{"formula": "the reaction Rh(acac)(CO)2* → Rh(CH3C(O)CHC(CH2)O)(CO)2* + H* on Rh(111) precovered with 10.2 O per nm²", "case": "1.57 nm² cell, acac: acetylacetonate", "xc": "RPBE//rev-vdW-DF2", "remark": "it binds differently on the clean surface", "change in transition-state energy from the clean surface, with both energies relative to the gas [eV]": 2.51}
{"formula": "low-density a-InGaZnO4 model with ρ = 5.53 g·cm⁻³", "case": "Ga atom (bonded to 4 O at 1.82 to 1.93 Å), no defects, quench #8", "xc": "HSE06 on r²SCAN geometries", "remark": "such values missed their lab check; a learned potential made the glass; the sign means little, as η is near 1", "nuclear quadrupole coupling constant C_Q of ⁷¹Ga [MHz]": 23.5}
{"formula": "MoBr4* dissociation to MoBr3* + Br* on Br/Mo(110) with an initial coverage of 5.3 Br atoms/nm²", "case": "1.12 nm² of surface per periodic cell", "xc": "r²SCAN+rVV10//rev-vdW-DF2", "remark": "the same calculation in rev-vdW-DF2 missed its lab check on clean surfaces' barriers; the layer rearranges into a higher form than its reference, and a lower one may exist; the barrier may be too high, as the path starts above the reactants' lowest state; no saddle, and the path may rise further", "energy of the highest point on the proposed reaction path with respect to the isolated adsorbed products [eV]": 1.18}
{"formula": "gas-phase EI fragmentation pathway SiCl2 + e⁻ → SiCl + Cl⁺ + 2e⁻", "xc": "ωB97M-V//ωB97X-D3(BJ)", "remark": "not checked against measurements", "thermochemical threshold at 0 K [eV]": 17.53}